Calculated properties

ferroelectric orthorhombic hafnia, La-on-Hf substitution (La_Hf), spin magnetic moments of 2 and 1 μB in charge states +1 and 0, respectively, metastable in charge state 0
functional: HISS
remark: the same atoms are lower as another defect
mass-weighted displacement ΔQ between the charge states (+1/0): 3.23 amu^½ Å
largest displacement of an atom between the charge states (+1/0): 0.22 Å

amorphous In-Ga-O with In:Ga = 1:2, O atom (bonded to 1 In and 2 Ga at 1.87 to 2.14 Å), sample 7, generated by quenching, no defect introduced
functional: HSE06 on r2SCAN geometries
remark: such values missed their lab check; a learned potential made the glass
quadrupole coupling C_Q of ¹⁷O: 5.84 MHz

gallium(III) nitride (GaN) in P63mc, substitutional B on the Ga site at a pure-screw threading dislocation (b = c), screw dislocation, b = [0001], line parallel to b, lowest-energy core configuration found, 1 defect per 10.4 Å of dislocation length
functional: r²SCAN
distance from B to its nearest atom (in the bulk, charge 0): 1.66 Å
Löwdin charge of B (in the bulk, charge 0): 0.41 e
relaxation volume (in the bulk, charge 0): -13.2 Å³

amorphous In-Ga-O with In:Ga = 1:5, O atom (bonded to 1 In and 2 Ga; 2.84 Å from the defect) at an O vacancy holding two H (charge 0; as two H on metals; the missing O was bonded to 1 In and 2 Ga; nearest metals Ga at 2.0 Å, In at 2.0 Å, Ga at 2.4 Å, Ga at 3.0 Å and Ga at 3.2 Å)
functional: r²SCAN
remark: such values missed their lab check; a learned potential made the glass; the sign means little, as η is near 1
quadrupole coupling C_Q of ¹⁷O: 4.18 MHz
field-gradient asymmetry η: 0.92

single interstitial Mo atom in a-Sc2O3, charge state q = 0, arithmetic mean over cells
functional: PBEsol on r2SCAN geometries
remark: not checked against measurements; a learned potential made the glass; a lower path may be missing
barrier to migrate 10 Å from its lowest site: 2.27 eV

W in Im-3m, randomly placed Hf atoms on W sites, 3.0 per 100 lattice sites
functional: GGA-PBEsol
shortest distance from Hf to the nearest Hf: 2.79 Å
shortest distance from Hf to the nearest W: 2.73 Å
shortest distance from W to the nearest W: 2.65 Å

monoclinic ZrO2 in P21/c, Cl on O's site next to a vacancy of O, charge +2, spin 1/2, on the O site with 3 Zr at a mean 2.09 Å and the O site with 3 Zr at a mean 2.09 Å, about C1 symmetry, nucleus: O with 3 Zr at 2.10 to 2.14 Å, 4.71 Å from the atom with the most spin
functional: HSE
principal ¹⁷O hyperfine value (smallest in size): -2.69 MHz
principal ¹⁷O hyperfine value (middle in size): -2.75 MHz
principal ¹⁷O hyperfine value (largest in size): -12.5 MHz
core-polarization part of the isotropic ¹⁷O hyperfine coupling: 2.44 MHz

the reaction CH3CH2I* → C2H5* + I* on Ru(0001) precovered with 1.3 dmpd per nm², 1.59 nm² cell, dmpd: 2,4-dimethylpentadienyl
functional: RPBE//rev-vdW-DF2
remark: not checked against measurements
reaction energy (each species adsorbed separately): -1.24 eV